crystal; symmetry; method; remark; net magnetic moment μ [μB/atom]
TiRh3Al2; P4/nmm; r²SCAN; -; 0.00
cubic Na2HgTe; Fm-3m; r2SCAN+rVV10; -; 0.00
orthorhombic GaTi17O36; Cmmm; r²SCAN; -; 0.00
monoclinic Na9CaZr24N36; Pm; r²SCAN; -; 0.00
monoclinic Y3W3Mo2O20; C2/c; r2SCAN+U; the magnetic order is undecided; 0.04
tetragonal W2MoGa; P4/nmm; r²SCAN; -; 0.00
tetragonal Rb4NaLi3O4; P-42m; r²SCAN; -; 0.00
orthorhombic Ni7Cu4Al; Pmmm; r²SCAN; the magnetic order is undecided; 0.20
trigonal Nd2SmPa3O12; P-3m1; r²SCAN; 4f moments left out; 0.00
orthorhombic WRe; Amm2; r²SCAN; -; 0.00
trigonal ZnGa2Ge2Te2S; P-3m1; r2SCAN+rVV10; -; 0.00
monoclinic Si2Te2SeS; C2; r2SCAN+rVV10; -; 0.00